The initial uptake of (1-ethyl-1,4-cyclohexadiene)(ethylbenzene)ruthenium after the inhibitor acetic acid (100 Pa; a layer with a one-molecule gap in each cell wherever it stays) on bare TiN(100) against amorphous SiO2 terminated by 4.1 OH per nm² (precursor supplied at 10 Pa) was studied in transition-state theory on r2SCAN+rVV10 (no better than guessing on published processes) (remark: this method missed its lab check on sticking probabilities; first steps on ideal surfaces, not a film's selectivity; one patch of a glass that a learned potential made; the limits are for a further step that takes 1 s or no time; the reference surface relaxed to a lower form; the slab has a lower form; this approach missed its lab check on selectivity; uptake on SiO2 is rough; uptake on TiN(100) is rough), where its lower limit of log10 of the uptake rate on TiN(100) over that on SiO2 at 150 °C equals -11.6, its lower limit of log10 of the uptake rate on TiN(100) over that on SiO2 at 250 °C equals -9.2, its upper bound of the log10 uptake-rate ratio of TiN(100) to SiO2 at 150 °C equals -7.0 and its upper bound of the log10 uptake-rate ratio of TiN(100) to SiO2 at 250 °C equals -2.8.